Simulation summary

1. (11-20)-oriented HfNi6InGa6 surface (space group No. 166): the study of adsorption in HSE06 (starting from r²SCAN+rVV10's structures) HSE06-calculated carbon adsorption energy ΔE_C 2.60 eV
2. (001)-oriented Mg4Ta6Mo6InGeC9 surface (space group No. 8): the study of adsorption in HSE06 (starting from r²SCAN's structures) HSE06-calculated carbon adsorption energy ΔE_C 3.37 eV
3. Hf2Ir2SnTe (space group P-4m2), (112) surface: the study of adsorption in HSE06 (starting from r²SCAN+rVV10's structures) HSE06-calculated carbon adsorption energy ΔE_C 3.33 eV
4. (0001)-oriented La12RuIr6 surface (space group No. 148): the study of adsorption in HSE06 (starting from r²SCAN's structures) HSE06-calculated carbon adsorption energy ΔE_C 2.76 eV, adsorption energy E_ads of CH3 calculated with the HSE06 hybrid functional 0.52 eV, HSE06-calculated ΔE_C* − ΔE_CH3* 2.25 eV